Computed values

* Cl substituted for Si at the Ta-terminated WC-type TaN(0001) // Pnma NiSi(010) coincidence interface, substituting on the most open Si site, one solute atom per 1.42 nm², matched at 5:19 surface cells, rotated by 7.4°, TaN strained by 3.5% and -3%: DFT-r2SCAN (remark: not checked against measurements; an idealized interface, with no sites tried inside the TaN) solute binding energy relative to a substitutional site in bulk NiSi, negative if bound -1.39 eV